Computed values

With BEEF-vdW, we obtain for Ba2SBr2 (R-3m) (on the lattice of Pb2SBr2) a second-order elastic constant C33 of 42.10 GPa, a second-order elastic constant C44 of 12.27 GPa and a ν_VRH of 0.355.
Calculations on C14H12N2O4 (P-1) (at 3 GPa) with rVV10 yield a minimum optical phonon frequency ω_min at the Γ point (imaginary modes negative) of 79.15 cm⁻¹.
With PBEsol+SOC, we obtain for NiTi3Te6 (R-3) a calculated band gap Eg of 0.0 eV.
Calculations on ordered HgS0.25Se0.5Te0.25 (P-4m2) with DFT-PBEsol yield a cell volume per atom of 29 Å³ per atom.
With SevenNet-0 (machine-learned potential), we obtain for TlInF6 (R-3) a second-order elastic constant C44 of 26.94 GPa, a ν_VRH of 0.179, a longitudinal wave speed cL in a polycrystal of 2.708 km s⁻¹, a vt (polycrystal) of 1.692 km s⁻¹ and a θD from the mean sound velocity of 217.5 K.
With DFT-r2SCAN, we obtain for Ga3Co4Ge (R3) (remark: doubtful) an E_f of -0.1 eV atom⁻¹.
With MACE-MPA-0 (machine-learned potential), we obtain for Mg4Sc5Ni (P4/mmm) (+1% uniaxial strain along [001]) an energy relative to the unstrained structure of 0.148 meV per atom and a longitudinal stress in uniaxial tension (+) or compression (−) of 0.219 GPa.
Calculations on NbPbAs (P4/nmm) with LDA (VWN) yield an average DOS within approximately ±0.2 eV of the Fermi level of 0.524 states/eV per atom.